Relaxed structures from a DFT study of a free-standing 0.56 nm diameter [100] nanowire of Mo3Al (Pm-3n); 8 atoms per repeat

They can include metastable forms, forms that only their symmetry keeps from distorting, and reference structures, such as a clean host or a free molecule. Many lattices were held, and may come from another functional.

A wire (2 Al and 6 Mo atoms), relaxed in PBEsol:
8
Lattice="4.9501 0 0 0 16.3 0 0 -8.15 14.1162" pbc="T F F"
Al 0 3.176 5.373
Mo 2.475 4.37 5.659
Mo 2.475 2.12 5.979
Mo 0 5.474 6.762
Mo 1.238 3.272 7.861
Mo 3.713 3.272 7.861
Al 2.475 5.76 7.956
Mo 0 5.155 9.012

A wire (2 Al and 6 Mo atoms), relaxed in r2SCAN:
8
Lattice="4.9501 0 0 0 16.3 0 0 -8.15 14.1162" pbc="T F F"
Al 0 3.18 5.371
Mo 2.475 4.37 5.646
Mo 2.475 2.107 5.964
Mo 0 5.486 6.763
Mo 1.238 3.262 7.871
Mo 3.712 3.263 7.871
Al 2.475 5.763 7.952
Mo 0 5.17 9.026
